First-principles data

Hf2Cr3Ir (P6_3/mmc) was studied in r2SCAN, where its maximum ρλ over the transport axes equals 22.8 ×10⁻¹⁶ Ω m² and its degree of transport spin polarisation equals -18 %.

Sc4CBi2 (I4/mmm) was studied in r2SCAN, where its orbital-resolved DOS at EF for Sc 3d (eV⁻¹ per Sc atom) equals 1.13, its orbital-resolved DOS at EF for C 2p (eV⁻¹ per C atom) equals 0.062, its orbital-resolved DOS at EF for Bi 6s (eV⁻¹ per Bi atom) equals 0.008 and its orbital-resolved DOS at EF for Bi 6p (eV⁻¹ per Bi atom) equals 0.067.

Ta4Nb3Au (Pmmm) was studied in r2SCAN, where its ε″ (interband, 3 eV) equals 15 and its ε″ (interband, 5 eV) equals 16.

Within r2SCAN, Co5Ir3 (C2/c) is found to have an elastic constant C44 of 108 GPa, an elastic constant C55 of 138 GPa, an elastic constant C66 of 107 GPa, an elastic constant C15 of -20.4 GPa, an elastic constant C25 of 5.8 GPa and an elastic constant C35 of -3.4 GPa.